[r2SCAN on HSE06 geometries] β-gallium oxide, Ca at the Ga position complexed with Sn at the Ga position, charge +1, spin 1/2, on the Ga site with 6 O at a mean 2.00 Å and the Ga site with 6 O at a mean 2.00 Å, about C1 symmetry, nucleus: Ga with 6 O at 1.93 to 2.06 Å, 2.06 Å from the atom with the most spin: quadrupole coupling eQVzz/h of ⁶⁹Ga = 12.1 MHz, net spin on the atom (in its Voronoi cell) = -0.006 electrons